Computed values

Crystal  Symmetry  Method  Calculated widest gap in the density of states around EF [eV]  Calculated HOMO-LUMO gap [eV]
KCuH₂  I-42d  WC  2.300  2.300